Computed values

- H-MoSTe stacked AbA BcB on a MoSe$_2$ layer, its Te side down and S side up (Te-Mo-S), stacking sequence read from the bottom up, capital letters denote anions, lattice-matched by strain: rev-vdW-DF2 with spin-orbit coupling (remark: not checked against measurements) vacuum-aligned VBM (upper-side vacuum as zero, at 0.06 of the Γ-to-K path) -6.155 eV, layer 1 contribution to the VBM (layers counted from the bottom) 2 %, layer 2 contribution to the VBM (layers counted from the bottom) 98 %, vacuum-aligned CBM at K (top-side vacuum reference) -5.468 eV, fraction of the CBM probability density in layer 1 from the bottom 100 %, fraction of the CBM probability density in layer 2 from the bottom 0.00 %
- antiparallel bilayer of GaSe-type AlS on GaS in AbbA CbbC stacking, stacking sequence read from the bottom up, capital letters denote anions, lattice-matched by strain: r2SCAN+rVV10 (remark: not checked against measurements) vacuum-aligned VBM (upper-side vacuum as zero, at 0.20 of the Γ-to-K path) -6.192 eV, layer 1 contribution to the VBM (layers counted from the bottom) 55 %, layer 2 contribution to the VBM (layers counted from the bottom) 46 %, conduction band edge at M with respect to the vacuum level above the slab -4.060 eV, fraction of the CBM probability density in layer 1 from the bottom 6 %, fraction of the CBM probability density in layer 2 from the bottom 94 %
- van der Waals bilayer of monolayer GaSe-type AlS on polar monolayer α-In$_2$Se$_3$-type Ga$_2$S$_3$, 1×1/1×1 supercell, strain on the polar layer, polarization pointing toward GaSe-type AlS, which sits on the polar layer's fourfold-coordinated side: rev-vdW-DF2 with spin-orbit coupling (remark: not checked against measurements) valence band maximum at 0.27 of the way from Γ to M relative to the upper vacuum level -5.414 eV, layer 1 contribution to the VBM (layers counted from the bottom) 100 %, layer 2 contribution to the VBM (layers counted from the bottom) 0.00 %, conduction band edge at M with respect to the vacuum level above the slab -4.324 eV, fraction of the CBM probability density in layer 1 from the bottom 10 %, fraction of the CBM probability density in layer 2 from the bottom 90 %
- WS$_2$, 6 layers, stacking AbA BcB AbA BcB CaC BcB, sites labeled bottom to top, uppercase for anions and lowercase for cations: rev-vdW-DF2 with spin-orbit coupling (remark: not checked against measurements) VBM at Γ relative to the vacuum level above -5.336 eV, layer 1 contribution to the VBM (layers counted from the bottom) 1 %, layer 2 contribution to the VBM (layers counted from the bottom) 7 %, layer 3 contribution to the VBM (layers counted from the bottom) 16 %, layer 4 contribution to the VBM (layers counted from the bottom) 33 %, layer 5 contribution to the VBM (layers counted from the bottom) 35 %
- ZrSSe/ZrS$_2$ van der Waals bilayer in AbC AbC stacking, upper ZrSSe layer with Se facing ZrS$_2$, S facing vacuum and Zr in between, stacking sequence read from the bottom up, capital letters denote anions, lattice-matched by strain: HSE06 on r2SCAN+rVV10 geometries (remark: not checked against measurements) VBM at Γ relative to the vacuum level above -6.386 eV, layer 1 contribution to the VBM (layers counted from the bottom) 0.00 %, layer 2 contribution to the VBM (layers counted from the bottom) 100 %, conduction band edge at M with respect to the vacuum level above the slab -5.056 eV, fraction of the CBM probability density in layer 1 from the bottom 62 %, fraction of the CBM probability density in layer 2 from the bottom 38 %
- bilayer of GaSe-type Ga2SeTe (Se-Ga-Ga-Te from the bottom) on ZrSe2 in AbC BaaB stacking, stacking sequence read from the bottom up, capital letters denote anions, lattice-matched by strain: rev-vdW-DF2 (remark: not checked against measurements; rough, as the gap is nearly or fully closed) valence-band maximum (VBM) vs. vacuum above the slab -4.955 eV, E$_{CBM}$ − E$_{vac}$ (top side) -4.923 eV
- AbbA BaaB-stacked GaSe-type In$_2$SeTe bilayer, upper layer Se-In-In-Te and lower layer Te-In-In-Se from the bottom, sites labeled bottom to top, uppercase for anions and lowercase for cations: r2SCAN+rVV10 (remark: not checked against measurements) vacuum-aligned VBM (upper-side vacuum as zero, at 0.12 of the Γ-to-K path) -5.485 eV, layer 1 contribution to the VBM (layers counted from the bottom) 50 %, layer 2 contribution to the VBM (layers counted from the bottom) 50 %, E$_{CBM}$(Γ) − E$_{vac}$ (top side) -4.195 eV, fraction of the CBM probability density in layer 1 from the bottom 50 %, fraction of the CBM probability density in layer 2 from the bottom 50 %
- bilayer of GaSe-type Ga2SeTe (Se-Ga-Ga-Te from the bottom) on SnSe2 in AbC AbbA stacking, stacking sequence read from the bottom up, capital letters denote anions, lattice-matched by strain: rev-vdW-DF2 with spin-orbit coupling (remark: not checked against measurements; rough, as the gap is nearly or fully closed) VBM at Γ relative to the vacuum level above -4.805 eV, layer 1 contribution to the VBM (layers counted from the bottom) 0.00 %, layer 2 contribution to the VBM (layers counted from the bottom) 100 %, conduction band edge at M with respect to the vacuum level above the slab -4.864 eV, fraction of the CBM probability density in layer 1 from the bottom 93 %, fraction of the CBM probability density in layer 2 from the bottom 7 %
- a bilayer of SnSSe (Se-Sn-S from the bottom) on ZrS2 in AbC BaC stacking, sites lettered from the bottom, anions in capitals, strained to a common lattice: DFT (LDA) (remark: not checked against measurements) valence-band maximum (VBM) vs. vacuum above the slab -6.281 eV, E$_{CBM}$ − E$_{vac}$ (top side) -5.816 eV
- bilayer of BiTeCl (Te-Bi-Cl from the bottom) in AbC BaC stacking, sites labeled bottom to top, uppercase for anions and lowercase for cations: DFT (LDA) (remark: not checked against measurements) valence-band maximum (VBM) vs. vacuum above the slab -6.912 eV, E$_{CBM}$ − E$_{vac}$ (top side) -5.811 eV
- monolayer SiTe in the SnS structure, relaxed from a polar initial structure: PBEsol with spin-orbit coupling (remark: not checked against measurements; another form is lower than the polar one) E$_V$ − E$_{vac}$(top) at 0.74 along Γ→X -3.573 eV, conduction-band minimum (CBM) located 0.85 of the way from Γ to Y, measured from the upper-surface vacuum level -3.417 eV
- α-In$_2$Se$_3$-type AlGaTe$_3$ monolayer ordered Te-Al-Te-Ga-Te upward, top-tetrahedral reversed form strained to the lattice of the bottom-tetrahedral polar form: r2SCAN+rVV10 (remark: not checked against measurements; the polar form is unstable) valence band maximum at 0.30 of the way from Γ to M relative to the upper vacuum level -4.567 eV, conduction band edge at M with respect to the vacuum level above the slab -3.625 eV
- CuInP$_2$S$_6$-type AgBiP$_2$Se$_6$ monolayer, P up, relaxed from a polar starting geometry: DFT (r2SCAN) (remark: not checked against measurements; it has no polar well) valence-band maximum (VBM) vs. vacuum above the slab -5.804 eV, E$_{CBM}$ − E$_{vac}$ (top side) -3.968 eV
- bilayer of GaSe-type Ga2SSe (Se-Ga-Ga-S from the bottom) on GaS in AbbA CbbC stacking, stacking sequence read from the bottom up, capital letters denote anions, lattice-matched by strain: DFT (LDA) (remark: not checked against measurements) valence-band maximum (VBM) vs. vacuum above the slab -6.089 eV, E$_{CBM}$ − E$_{vac}$ (top side) -4.297 eV
- α-In$_2$Se$_3$-type monolayer Al$_2$SSe$_2$ (S-Al-Se-Al-Se, bottom to top), top-tetrahedral reversed form strained to the lattice of the bottom-tetrahedral polar form: HSE06 on r2SCAN+rVV10 geometries (remark: not checked against measurements) valence band maximum at 0.12 of the way from Γ to M relative to the upper vacuum level -5.267 eV, conduction band edge at M with respect to the vacuum level above the slab -2.691 eV
- bilayer of H-WSeTe (Se-W-Te from the bottom) on H-WSeTe (Te-W-Se from the bottom) in AbA BaB stacking, sites labeled bottom to top, uppercase for anions and lowercase for cations: rev-vdW-DF2 (remark: not checked against measurements) valence-band maximum (VBM) vs. vacuum above the slab -4.366 eV, E$_{CBM}$ − E$_{vac}$ (top side) -3.522 eV
- monolayer ZrS2 on a polar monolayer of CuInP2Se6, √3×√3 on 1×1 cells, rotated by 30°, the polar layer strained to fit, the polar layer's dipole towards ZrS2, which lies on its side with the Cu: HSE06 on r2SCAN+rVV10 geometries (remark: not checked against measurements) valence band top relative to E$_{vac}$ on the upper side, at the folded-zone Γ point of the supercell -6.075 eV, layer 1 contribution to the VBM (layers counted from the bottom) 100 %, layer 2 contribution to the VBM (layers counted from the bottom) 0.00 %, E$_{CBM}$ relative to the upper vacuum level, at M in the supercell's folded zone -5.099 eV, fraction of the CBM probability density in layer 1 from the bottom 1 %, fraction of the CBM probability density in layer 2 from the bottom 99 %
- SnSe$_2$ under SnSSe (Se-Sn-S from the bottom), AbC AcB-stacked bilayer, stacking sequence read from the bottom up, capital letters denote anions, lattice-matched by strain: optB86b-vdW (remark: not checked against measurements) valence-band maximum (VBM) vs. vacuum above the slab -6.302 eV, E$_{CBM}$ − E$_{vac}$ (top side) -5.689 eV
- a parallel bilayer of WSi2N4 in AbBcBbA BcCaCcB stacking, under a vertical pressure of 8 GPa, sites lettered from the bottom, anions in capitals: r2SCAN+rVV10 (remark: not checked against measurements) VBM at Γ relative to the vacuum level above -4.672 eV, layer 1 contribution to the VBM (layers counted from the bottom) 97 %, layer 2 contribution to the VBM (layers counted from the bottom) 3 %, vacuum-aligned CBM at K (top-side vacuum reference) -2.892 eV, fraction of the CBM probability density in layer 1 from the bottom 0.00 %, fraction of the CBM probability density in layer 2 from the bottom 100 %
- α-In$_2$Se$_3$-type monolayer of In$_2$S$_2$Se (S-In-S-In-Se from the bottom), relaxed from a polar starting structure with the fourfold-coordinated metal at the bottom and the sixfold-coordinated one on top: DFT-PBEsol (remark: not checked against measurements; another form is lower than the polar one) valence-band maximum (VBM) vs. vacuum above the slab -6.253 eV, E$_{CBM}$ − E$_{vac}$ (top side) -5.740 eV
- CuInP$_2$S$_6$-type CuSbP$_2$Se$_6$ monolayer, P up, relaxed from a polar starting geometry: PBEsol with spin-orbit coupling (remark: not checked against measurements; another form is lower than the polar one) valence band maximum at 0.53 of the way from Γ to M relative to the upper vacuum level -5.174 eV, E$_{CBM}$(Γ) − E$_{vac}$ (top side) -4.168 eV
- α-In$_2$Se$_3$-type AlGaSe$_3$ monolayer ordered Se-Al-Se-Ga-Se upward, top-tetrahedral reversed form strained to the lattice of the bottom-tetrahedral polar form: DFT (r2SCAN) (remark: not checked against measurements) valence-band maximum (VBM) vs. vacuum above the slab -5.143 eV, E$_{CBM}$ − E$_{vac}$ (top side) -3.528 eV
- a bilayer of SnSSe (Se-Sn-S from the bottom) on GaSe in AbbA BcA stacking, sites lettered from the bottom, anions in capitals, strained to a common lattice: optB86b-vdW (remark: not checked against measurements) valence-band maximum (VBM) vs. vacuum above the slab -6.268 eV, E$_{CBM}$ − E$_{vac}$ (top side) -5.604 eV
- monolayer boron phosphide on a polar monolayer of α-In2Se3-type Ga2S3, 2×2 on √3×√3 cells, rotated by 30°, the polar layer strained to fit, the polar layer's dipole towards boron phosphide, which lies on its fourfold side: optB86b-vdW (remark: not checked against measurements) valence-band maximum (VBM) vs. vacuum above the slab -5.296 eV, E$_{CBM}$ − E$_{vac}$ (top side) -4.379 eV